Computed values

formula & space group & method & result \\
\hline
Li7Mg2Ga7O16 & P2/m & PBEsol & density 4.92 g/cm³ \\
Cd$_{2}$Cs$_{2}$O$_{3}$ & C2/m & r2SCAN+rVV10 & density 6.12 g/cm³; energy above competing phases 11 meV/atom; cohesive energy 3.12 eV/atom \\